DFT results

HfZrS3Se in Pm, +1% uniaxial strain along [001] by PET-OMat-S+D3(BJ) (machine-learned potential) → volume per atom 23 Å^3/atom